Q: What does DFT (LDA) give for the Er-Cu-Al compound Er2CuAl3 in R-3m, no. 166 ([0001] axis strained uniaxially by +1.6%)?
A: The mean transverse strain is -0.312 %.

Q: What does DFT (PBEsol) give for InGa5As6 (indium gallium arsenide) in P3m1, no. 156 ([0001] axis strained uniaxially by -1%)?
A: The mean transverse strain is 0.144 %.

Task: estimate the DFT (PBEsol) result for Mg2CdZnO4 (magnesium cadmium zinc oxide) in P4mm, no. 99 ([110] axis strained uniaxially by +1.6%).
Answer: mean transverse strain -0.520 %

Task: estimate the DFT (PBEsol) result for Cd5STe4 in R3m, no. 160 ([11-20] axis strained uniaxially by -1.6%).
Answer: mean transverse strain 0.542 %

Task: estimate the DFT (PBEsol) result for C40 chromium disilicide in P6222, no. 180 ([0001] axis strained uniaxially by +2%).
Answer: mean transverse strain -0.421 %

Q: What does DFT (PBEsol) give for the Fe-Pt-Ni compound FePtNi2 in R-3m, no. 166 ([0001] axis strained uniaxially by +0.5%)?
A: The mean transverse strain is -0.133 %.

Q: What does DFT (PBE) give for wurtzite zinc monosulfide ([1-100] axis strained uniaxially by +3%)?
A: The mean transverse strain is -0.819 %.

Q: What does DFT (PBEsol) give for Rh6B2Sn5 in P-62m, no. 189 ([11-20] axis strained uniaxially by -0.8%)?
A: The mean transverse strain is 0.228 %.

Q: What does DFT (PBEsol) give for diiron trisulfide (Fe2S3) in R-3c, no. 167 ([0001] axis strained uniaxially by +3%)?
A: The mean transverse strain is -0.733 %.

Task: estimate the DFT (PBEsol) result for TiSi3O8 in R3m (-1.5% uniaxial strain along [1-100]).
Answer: mean transverse strain 0.512 %

Task: estimate the DFT (PBE) result for the Be-Pt compound Be12Pt in I4/mmm, no. 139 ([001] axis strained uniaxially by +0.75%).
Answer: mean transverse strain -0.069 %

Task: estimate the DFT (r2SCAN) result for CdSc2Te4 in I-4 (-1.5% uniaxial strain along [001]).
Answer: mean transverse strain 0.594 %

Q: What does DFT (PBE) give for GaAlN2 (gallium aluminum nitride) in P3m1, no. 156 ([0001] axis strained uniaxially by -0.75%)?
A: The mean transverse strain is 0.144 %.

Task: estimate the PBE+D3(BJ) result for InGa3Te4 in P3m1 (+1% uniaxial strain along [1-100]).
Answer: mean transverse strain -0.250 %

Task: estimate the DFT (PBEsol) result for HfTiN2 in P-6m2 (-1% uniaxial strain along [1-100]).
Answer: mean transverse strain 0.215 %

Q: What does DFT (PBEsol) give for GeSi2 in P-3m1 (-1.2% uniaxial strain along [1-100])?
A: The mean transverse strain is 0.258 %.